Simulation summary

Compound, Space group, Method, avg. mh* [mₑ]
InBrCl2, P42/mnm, "r2SCAN+rVV10, averaged at 300 K", 1.64
MgGeO3, R3c, "r2SCAN+rVV10, averaged at 300 K", 2.61